LDA run on monoclinic Ag2 Bi1 Lu1 Te4 (P2/m, no. 10) finished: calculated bandgap energy = 0.0 eV
PBEsol run on NaCaScF6 (P3) finished: ε(0) = 12